{"compound": "monoclinic TiP₂O₇", "space_group": "C2/c, monoclinic", "method": "r2SCAN meta-GGA", "principal EFG component Vzz at the Ti site [×10²¹ V/m²]": 1.61, "η of the EFG at Ti": 0.92, "magnitude of the Ti quadrupole coupling constant [MHz]": 9.63, "highest-frequency Ti NQR line [MHz]": 1.88, "principal EFG component Vzz at the P site [×10²¹ V/m²]": 4.47, "η of the EFG at P": 0.09}
{"compound": "tetragonal CoCuZnGa", "space_group": "P4mm, tetragonal", "method": "r2SCAN with spin–orbit coupling", "m_orb(Co) for M ∥ a [Bohr magnetons]": 0.060, "m_orb(Co) for M ∥ b [Bohr magnetons]": 0.052}